DFT (LDA) run on Ba2Ti3Se8 in C2/m, (110) surface, 19.8 Å film finished: valence band maximum below the vacuum level = 4.7 eV
DFT-PBEsol run on ThNiSi in I41md, (110) surface, 4.3 Å film finished: valence band maximum below the vacuum level = 3.4 eV